First-principles data

triclinic Y₂CoS₂Te₂O₁₄ in P-1; r2SCAN+rVV10; largest local magnetic moment (spin contribution) 2.640 Bohr magnetons
(11-20) trigonal RbLiRhF₆ surface in P312, film 7.9 angstroms in thickness; HSE06 hybrid DFT; largest local magnetic moment (spin contribution) 0.580 Bohr magnetons